DFT results

With PBEsol, we obtain for BiPa4Te3 (Im-3m) a density of 12.49 g/cm3 and a D(EF) of 2.41 per eV per atom. Calculations on NaFe5O8 (No. 12) with r2SCAN+U yield a site magnetic moment (max.) of 3.98 μB, a magnetization of 0.38 T and a min(E_non-FM) − EFM of -83 meV per magnetic atom. Calculations on Fe2O(PO4) (No. 15) with PBE+U yield an energy gain of the most stable altermagnetic configuration over the lowest non-altermagnetic one of 77.2 meV per magnetic atom, an avg. altermagnetic splitting ΔE_avg of 0.139 eV and a largest altermagnetic splitting between spin-up and spin-down bands of 0.46 eV. With r2SCAN+rVV10, we obtain for β-Hg2MoO4 (P21/c) a density of 7.67 g/cm3, a formation energy with respect to competing phases of 20 meV atom⁻¹ and an atomisation energy per atom of 4.08 eV/atom. Calculations on LiLuBeAs2 (No. 156) with r²SCAN yield a computed band gap Eg of 0.5 eV. Calculations on BaP2N4 (No. 46) with DD-r2SCANH with spin-orbit coupling yield a computed band gap Eg of 5.2 eV. With PBE, we obtain for Cr4ReB5 (Cmcm) a magnetization M of 0.0 μB/atom. With r2SCAN+rVV10, we obtain for BaCuInSeS2 (No. 63) a density of 5.52 g/cm3, a formation energy with respect to competing phases of 64 meV atom⁻¹ and an atomisation energy per atom of 4.15 eV/atom. Calculations on Sr3TeS2 (No. 12) with r²SCAN yield a formation energy from the elements of -2.3 eV/atom. Calculations on SrCa2TeO6 (No. 14) (nonmagnetic calculation) with r²SCAN yield a density of 4.69 g/cm3 and an atomisation energy per atom of 5.09 eV/atom. With PBE, we obtain for YOBr (No. 129) a cell volume per atom of 23 Å³/atom. With r²SCAN, we obtain for B36O5 (Cm) a cell volume per atom of 7 Å³/atom.